Simulation summary

r²SCAN with HSE06 band edges run on zircon-type ZrSiO4, interstitial Co, chemical potentials referenced to the elemental phases (remark: a lower state may be missing; not checked against measurements) finished: defect formation energy with EF halfway between the VBM and CBM = 2.57 eV, favored charge state for the Fermi level at the gap center = 1 e
DFT (r2SCAN) run on hexagonal TaN (P-6m2, No. 187), Ir diffusion by exchange with a vacancy, occupying the Ta lattice site, associated with a missing Ta atom (remark: this method missed its lab check; may not be converged with the cell's size) finished: activation energy of diffusion at a fixed vacancy concentration = 2.05 eV